First-principles data

| formula | system | method | remark | result |
|---|---|---|---|---|
| (101) surface of α-cristobalite SiO2 bearing 2.4 trimethylsiloxy and 2.4 OH groups per square nanometer | C atom (in a molecule with no bond to the surface; bonded to O and 2 C; one of 2 alike) of intact adsorbed acetylacetone (enol), coverage 0.61 × 10¹⁴ cm⁻² | PBEsol ΔSCF on r2SCAN+rVV10 geometries | not checked against measurements; one of several forms of this termination; at best metastable, as a reacted form is lower | C 1s BE shift vs. C bound to O and 2 C in Hacac vapor, r(C–O) 1.25 Å, r(C–C) 1.43–1.50 Å -0.52 eV |
| fluorinated monoclinic HfO2(-111), with 18.3 F per nm² | C atom (bonded to H and 2 C; one of 4 alike) of intact adsorbed benzotriazole, coverage 0.76 per nm² | r2SCAN ΔSCF on r2SCAN+rVV10 geometries | not checked against measurements; the surface is metastable, as it has a lower form; a bond of the surface opens | core-level C 1s binding-energy shift (relative to C bonded to H and 2 C in gaseous benzotriazole, a mean over 4 such atoms) 1.08 eV; initial-state part of the C 1s shift (relative to C bonded to H and 2 C in gaseous benzotriazole, a mean over 4 such atoms) 2.05 eV; final-state (screening) part of the C 1s shift (relative to C bonded to H and 2 C in gaseous benzotriazole, a mean over 4 such atoms) -0.97 eV |
| amorphous Si3N4 slab terminated by NH2 (4.3 nm⁻²) and NH (4.3 nm⁻²) | C atom (in a molecule with no bond to the surface; bonded to 3 H and C) of intact adsorbed acetic acid, coverage 0.86 × 10¹⁴ cm⁻² | HSE06 ΔSCF on r2SCAN+rVV10 geometries | not checked against measurements; one small patch, and a learned potential made the glass; the surface is metastable, as it has a lower form | C 1s core-level shift (CLS) from the line of C with bonds to 3 H and to C in gas-phase AcOH -2.12 eV |
| uncovered (111) face of iridium | C atom (bonded to 3 H and C; one of 6 alike) of intact adsorbed W(NtBu)2(NMe2)2, coverage 0.63 × 10¹⁴ cm⁻² | RPBE ΔSCF on r2SCAN+rVV10 geometries | not checked against measurements; a charge-transfer final state, so the main line may lie higher | core-level C 1s binding-energy shift (relative to C bonded to 3 H and C in gaseous W(NtBu)2(NMe2)2, after adding the adsorbate-free surface's work function) 0.45 eV |
| Si(100)-(2×1), with one F on each dimer atom | C atom (in C2H6N; bonded to 3 H and N; one of 2 alike) of reacted Ta(NMe2)5 (split into C8H24FN4Ta (with F from the slab, with no bond to the surface) and C2H6N (on Si)), coverage 0.85 per nm² | PBEsol ΔSCF on r2SCAN+rVV10 geometries | not checked against measurements; other products may be lower | ΔBE(C 1s) referenced to C with 3 H neighbors and one N neighbor in gaseous Ta(NMe2)5 0.45 eV |